Calculated properties

According to DD-PBE0 on HSE06 geometries, Ca_Ga–F_i in wurtzite gallium mononitride (charge -1, spin 1/2, about C1 symmetry, nucleus: Ga with 4 N at 1.93 to 1.95 Å, 4.5 Å from the atom with the most spin) has a nuclear quadrupole coupling constant (NQCC) of gallium-69 of -5.64 MHz and a N↑ − N↓ in the atom's Voronoi cell of 0.009 electrons.